rutile TiO2 with 1 Sc for Ti and 1 P for Ti in 16 formula units, lowest arrangement found, stress-free, space group Cm, the ideal rutile cell's axes a ≤ b, single domain at 0 K and fixed strain; PBEsol (remark: the same calculation in r2SCAN+rVV10 missed its lab check; functionals disagree on whether it's polar; the cell is polar, so this may be a frozen ferroelectric's response; undoped rutile TiO2 comes out much too soft); average static dielectric constant 245; static relative permittivity along the a axis 177; ε_b(0) 177; static permittivity parallel to the c axis 379
superlattice of alternating (111) layers of perovskite BaTiO3 and BaZrO3, 1 and 1 cation planes in turn, stress-free, space group Fm-3m, pseudocubic axes a ≤ b ≤ c, single domain at 0 K and fixed strain; LDA (remark: the same calculation in r2SCAN+rVV10 missed its lab check); average static dielectric constant 88.2; out-of-plane static relative permittivity 88.2; static relative permittivity along the a axis 88.2; ε_b(0) 88.2; static permittivity parallel to the c axis 88.2